Crystal, Symmetry, Case, Functional, Remark, Result, experiment
Al₃P₂As, "P3m1, no. 156", -, DFT (PBEsol), -, m_h* (harmonic average over directions) 0.307 m_e; modulus of rigidity (Hill average) 43.60 GPa; Young's modulus (Voigt–Reuss–Hill average) 111.1 GPa; C11 148.5 GPa; C12 52.94 GPa, -
rock-salt strontium selenide, "Fm-3m, no. 225", -, GW (G0W0 from PBEsol), -, calculated min. direct gap 4.124 eV, "smallest direct gap 4.47 eV (NaCl structure, 2 K, at X)"
hcp strontium, -, -, DFT (PBEsol), doubtful: the result may have an error that comes from the set-up or the analysis, electron-phonon resistivity at 300 K 24.7 micro-ohm cm, "Sr (fcc, Fm-3m): resistivity 13.5 μΩ cm (300 K)"
fluorite-type PtSn₂, -, uniaxial strain ∥ [111]: +1.5%, DFT (r2SCAN), -, "ρλ perpendicular to the c-axis 14.80 10⁻¹⁶ Ω m²; bulk resistivity × MFP, c direction 14.08 10⁻¹⁶ Ω m²; strain-induced change in total energy 1.031 meV per atom; axial stress under uniaxial loading (tensile positive) 0.972 GPa", -